BLYP gives a two-dimensional (2D) nanosheet of Bi2STeI2 a calculated widest gap near the Fermi level of 1.436 eV and a calculated gap between filled and empty levels of 1.436 eV. hybrid DFT (HSE06) predicts that B substituting for Sn in stannite Cu2HgSnSe4 (space group I-42m) (1 in 4) has a calculated widest gap near the Fermi level of 0.489 eV and a calculated gap between filled and empty levels of 0.000 eV. Experiment gives undoped Cu2HgSnSe4 (tetragonal, I-42m) a band gap of 0.17 eV.